We ran DFT-LDA on TaTiFe4 (F-43m, #216) and found that its net magnetization is 0.84 μB/atom.